Calculated properties

orthorhombic Zn$_7$Ag$_5$Y (space group Imm2) by r2SCAN → interband ε2 (3 eV) 8.8, interband ε2 (5 eV) 4.8
Ti2MnCo3 (space group Cmmm) by r2SCAN → interband ε2 (3 eV) 27, interband ε2 (5 eV) 8.7
hexagonal Al$_3$ZnLa$_3$Ge$_2$ (space group P$\bar{6}$2m) by r2SCAN → interband ε2 (0.5 eV) 28, interband ε2 (0.75 eV) 21, interband ε2 (1 eV) 34, interband ε2 (1.25 eV) 47, interband ε2 (1.5 eV) 36, interband ε2 (2 eV) 28
cubic GaZnCuPt (space group F$\bar{4}$3m) by r2SCAN → interband ε2 (3 eV) 11, interband ε2 (5 eV) 6.9